Calculated properties

- dissociative electron attachment to gas-phase WClBr4 yielding Br⁻ and WClBr3: PBE0-D3(BJ)//ωB97X-D3(BJ) (remark: not checked against measurements) thermodynamic threshold (T = 0 K) -1.15 eV
- amorphous In-Zn oxide (In:Zn = 1:2), Zn atom (bonded to 4 O; 2.05 Å from the defect) at an O vacancy holding one H (charge -1; as H on metal; the missing O was bonded to 2 In and 2 Zn; nearest metals Zn at 1.9 Å, Zn at 2.0 Å, In at 2.2 Å, In at 2.4 Å and Zn at 3.3 Å): LAK on r²SCAN geometries (remark: such values missed their lab check; a learned potential made the glass; it may ionize in a larger cell; metals trap two of the electrons, and in HSE06 such forms are almost never as stable as charge +1) ⁶⁷Zn quadrupole coupling constant (C_Q) -27.6 MHz
- baddeleyite-type HfO2, Se_O, 3-fold Hf-coordinated O site, mean distance 2.08 Å, total magnetic moment 1 μB for q = +1 and 0 μB for q = 0: r²SCAN + one-dimensional multiphonon theory with HSE06 coupling (remark: it has rearranged away from the named sites; one charge is never the lowest (negative U); the host also self-traps holes; such values missed their lab check badly, and real capture can be far faster) direct multiphonon-emission cross section for valence-band hole capture at room temperature, q = 0 6.1e-17 cm²
- cubic Sc2O3 (space group Ia-3), N on O's site next to a vacancy of O, charge +1, atom: Sc with 1 N at 1.99 Å and 4 O at 2.02 to 2.14 Å, 2.0 Å from the defect: HSE06 ΔSCF on r²SCAN geometries (remark: such values missed their lab check, which had only other elements) Sc 2p core-level shift relative to the same site in the perfect crystal -0.91 eV, Sc 2p core-level binding energy shift relative to the average over Sc sites in the perfect crystal -0.94 eV
- HfOCl2⁻(g) → HfCl2⁻(g) + O(g): ωB97M-V//ωB97X-D3(BJ) (remark: not checked against measurements) dissociation energy (T = 0 K) 7.91 eV
- perovskite SrTiO3 with 1 La for Sr and 1 Al for Ti in 4 formula units, lowest arrangement found, (001) film at -1% biaxial strain, space group P2: GGA-PBEsol (remark: not checked against measurements; for one orientation of the dopants) frequency of the lowest optical mode at Γ in the 20-atom cell without LO-TO splitting 42 cm⁻¹, highest optic-mode wavenumber at the Brillouin-zone centre (cell of 20 atoms, LO–TO splitting omitted) 814 cm⁻¹
- bare (111)-oriented Cu2O surface, ordered monolayer of the phosphonic acid C11H25O3P (R-PO(OH)2 → RPO3H* + H*, R = undecyl, H* on a surface anion): BEEF-vdW on rev-vdW-DF2 geometries (remark: this kind of calculation missed its lab check; a non-stoichiometric surface may be more stable; at one density or more, not every molecule is bonded to the surface; at one density or more, protons moved, so the layer isn't quite the equation's product; at one density or more, includes a rearrangement of the surface) surface coverage giving the lowest energy per molecule, out of 3.23 and 4.84 3.23 molecules/nm²
- reaction Co(iPr-amd)* + H* → Co* + HiPr-amd* on Si-terminated CoSi2(111), HiPr-amd: N,N'-diisopropylacetamidine, iPr-amd: N,N'-diisopropylacetamidinate: r²SCAN+rVV10//rev-vdW-DF2 (remark: this method puts whole depositions too far uphill) energy change of the surface reaction, each species adsorbed on its own 0.39 eV
- am-Al2O3 with 7.2 F per nm² of surface, reaction Al* + 3 F* + TMEDA(g) → Al vacancy + AlF3(TMEDA)(g) (TMEDA = tetramethylethylenediamine) at a top Al atom (originally bonded to 2 O and 2 F), 1.11 nm² surface cell: RPBE//r²SCAN+rVV10 (remark: not checked against measurements; one patch of a glass that a learned potential made; the surface is metastable, as it has a lower form) overall reaction energy per atom removed 0.43 eV
- wurtzite AlN (space group No. 186), nearest-neighbor V_N–H_i pair, charge -1, spin 1/2, about C1 symmetry, nucleus: N with 4 Al at 1.85 to 1.94 Å, 4.85 Å from the atom with the most spin: PBEsol on HSE06 geometries isotropic ¹⁴N hfcc 15.4 MHz, ¹⁴N anisotropic hyperfine constant b (A∥ = a + 2b) 1.41 MHz, ¹⁴N quadrupole coupling constant e²qQ/h -0.29 MHz, net unpaired spin inside the atomic Voronoi polyhedron 0.037 electrons
- amorphous In-Ga-Zn oxide (In:Ga:Zn = 5:1:6), O atom (neighbours Zn at 2.03 Å (which has 4 O), In at 2.14 Å (3 O), In at 2.17 Å (5 O), In at 2.21 Å (6 O); 3.26 Å from the defect) at an O vacancy holding one H (charge 0; as H on metal; the missing O was bonded to 2 In and 2 Zn; nearest metals In at 2.0 Å, Zn at 2.0 Å, In at 2.2 Å, Zn at 2.7 Å and Ga at 3.6 Å): LAK on r²SCAN geometries (remark: not checked against measurements; a learned potential made the glass; this form is never the stable one in HSE06) ¹⁷O isotropic hfcc -44.4 MHz, ¹⁷O hyperfine tensor eigenvalue closest to zero -35.6 MHz, principal ¹⁷O hyperfine coupling constant of intermediate magnitude -35.9 MHz, largest-magnitude principal component of the oxygen-17 hyperfine interaction -61.8 MHz
- wurtzite GaN, Ti_Ga, charge 0, spin 1/2, about Cs symmetry, nucleus: Ga with 4 N at 1.94 to 1.96 Å, 3.23 Å from the atom with the most spin, mean of 2 alike: PBEsol on HSE06 geometries (remark: the isotropic part lacks core polarization) isotropic hf interaction constant a of ⁶⁹Ga 66.7 MHz, ⁶⁹Ga anisotropic hyperfine parameter b (A∥ = a + 2b) 1.74 MHz